Computed values

K3RbAg2Bi2 (Pm)
functional: BLYP
heat of formation: -0.46 eV atom⁻¹

AuIr2Cr3Zr6 (Cmmm)
functional: TM
remark: doubtful: it includes the strain energy of another functional's geometry
heat of formation: -0.28 eV atom⁻¹

Na2AcLuSe4 (P2/m)
functional: r2SCAN
heat of formation: -1.94 eV atom⁻¹

ZnAg2GeS2Se2 (Fmm2)
functional: PBEsol
heat of formation: -0.31 eV atom⁻¹

Zn4SSe2Te (Pmm2)
functional: MACE-MPA-0 (machine-learned potential)
heat of formation: -0.66 eV atom⁻¹

In2NaCsSi2 (P4mm)
functional: vdW-DF2
heat of formation: 0.06 eV atom⁻¹

Zn2STe (R3m)
functional: BEEF-vdW
heat of formation: -0.60 eV atom⁻¹

ZnAgLiGeTe4 (I-4)
functional: SCAN
remark: doubtful: it includes the strain energy of another functional's geometry
heat of formation: -0.34 eV atom⁻¹

HfTiAu2 (P4mm)
functional: TPSS
heat of formation: -0.49 eV atom⁻¹

Zn2Hg2Se3Te (Cm)
functional: LDA
remark: doubtful: it includes the strain energy of another functional's geometry
heat of formation: -0.37 eV atom⁻¹

HgCdSTe (Cm)
functional: r2SCAN
heat of formation: -0.41 eV atom⁻¹

GaTlO2Cl2 (C2/c)
functional: MACE-MPA-0+D3(BJ) (machine-learned potential)
heat of formation: -1.31 eV atom⁻¹

defect chalcopyrite zinc gallium selenide
functional: PBEsol
heat of formation: -0.62 eV atom⁻¹

Y2GaBP4 (Pm)
functional: PET-OMat-S (machine-learned potential)
heat of formation: -0.63 eV atom⁻¹

Pd2ScAl2 (C2/m)
functional: LDA
heat of formation: -0.83 eV atom⁻¹

Ti2Co (I4/mcm)
functional: RPA@r2SCAN
heat of formation: -0.18 eV atom⁻¹

MoTi5 (P-1)
functional: SevenNet-l3i5 (machine-learned potential)
heat of formation: -0.06 eV atom⁻¹

AuMg3Ca2 (R-3m)
functional: PBEsol
heat of formation: -0.32 eV atom⁻¹

MgCd4Te5 (I-4)
functional: PBEsol
heat of formation: -0.47 eV atom⁻¹

Pd10TaZr (C2/m)
functional: HSE06
heat of formation: -0.65 eV atom⁻¹

Ni3Ru (I4/mmm)
functional: r2SCAN+rVV10
heat of formation: 0.14 eV atom⁻¹

HgSiS (Pmn21)
functional: PET-OMAD-S (machine-learned potential)
heat of formation: -0.12 eV atom⁻¹

Al3Si (Pm-3m)
functional: PET-OMAD-S (machine-learned potential)
heat of formation: 0.07 eV atom⁻¹

Sn2ZnPbSe4 (Pmmm)
functional: HSE06
remark: doubtful: it includes the strain energy of another functional's geometry
heat of formation: -0.45 eV atom⁻¹

AlCs2AgF6 (Fm-3m)
functional: LDA
remark: doubtful: it includes the strain energy of another functional's geometry
heat of formation: -2.95 eV atom⁻¹

KGeSb (R3m)
functional: SG4
heat of formation: -0.22 eV atom⁻¹

RhAgS2 (R3m)
functional: SCAN
heat of formation: -0.43 eV atom⁻¹

ZnPb4Se2Te3 (R3m)
functional: MACE-MPA-0 (machine-learned potential)
heat of formation: -0.41 eV atom⁻¹

NbIn6SbTe4 (C2/m)
functional: AM05
remark: doubtful: it includes the strain energy of another functional's geometry
heat of formation: 0.03 eV atom⁻¹

Zn3RuY4 (P4/mmm)
functional: r2SCAN+rVV10
heat of formation: -0.41 eV atom⁻¹

IrLaP (I41md)
functional: HSE06
heat of formation: -1.34 eV atom⁻¹

PbMnRb2S4 (I-42m)
functional: LDA
remark: not the ground state; doubtful: it includes the strain energy of another functional's geometry
heat of formation: -0.73 eV atom⁻¹